crystal & symmetry & functional & result \\
\hline
In$_{4}$Sr$_{2}$BaO$_{9}$ & R32 & SevenNet-l3i5 (machine-learned potential) & Hill shear modulus 38.34 GPa; polycrystalline Young's modulus (Hill) 103.0 GPa; elastic stiffness constant C$_{11}$ 184.8 GPa; elastic stiffness constant C$_{12}$ 85.23 GPa; elastic stiffness constant C$_{13}$ 57.51 GPa; elastic stiffness constant C$_{33}$ 220.2 GPa \\
Ti$_{2}$CuCo & Imm2 & HSE06 hybrid DFT & near-Fermi-level density of states (DOS, window half-width ≈ 0.2 eV) 0.330 states/eV per atom; mean Fermi velocity ⟨v$_{F}$⟩ 2.447 10⁵ m/s \\